DFT results

r²SCAN predicts that orthorhombic Ba3Au2Zn (Pnma) has a DOS at the Fermi level of 0.67 per eV per atom.
r²SCAN predicts that tetragonal MnRh4Zn2Sn (P4/mmm) has a DOS at the Fermi level of 0.44 per eV per atom.
r²SCAN predicts that monoclinic Ag2Zn2Al3 (P2_1/c) has a DOS at the Fermi level of 0.30 per eV per atom.
r²SCAN gives tetragonal YNiIrSi2 (I-4m2) a DOS at the Fermi level of 0.34 per eV per atom.
r²SCAN predicts that cubic Y4MnGa12 (Im-3m) has a DOS at the Fermi level of 0.26 per eV per atom.
r²SCAN gives CaRhAl4Si2 (P4/mmm) a DOS at the Fermi level of 0.16 per eV per atom.
r²SCAN predicts that hexagonal Mg3Rh3Zn2B (P-62m) has a DOS at the Fermi level of 0.23 per eV per atom.
r²SCAN gives orthorhombic NiAu5 (Cmmm) a DOS at the Fermi level of 0.43 per eV per atom.
r²SCAN predicts that hexagonal LaRhBi (P-62m) has a DOS at the Fermi level of 0.44 per eV per atom.
r²SCAN predicts that monoclinic V3Pd7 (C2/m) has a DOS at the Fermi level of 0.78 per eV per atom.
r²SCAN gives MgCrSn4 (I4/mcm) a DOS at the Fermi level of 0.51 per eV per atom.
r²SCAN gives orthorhombic LaRuAl (Pnma) a DOS at the Fermi level of 0.56 per eV per atom.
r²SCAN gives cubic Fe7PtN2 (Fm-3m) a DOS at the Fermi level of 0.38 per eV per atom.
r²SCAN gives Ag9Zn2Al (P4/mmm) a DOS at the Fermi level of 0.27 per eV per atom.
r²SCAN predicts that rhombohedral Pu2Rh3Si (R-3m) has a DOS at the Fermi level of 0.75 per eV per atom.
r²SCAN predicts that monoclinic CrCo (Cm) has a DOS at the Fermi level of 1.11 per eV per atom.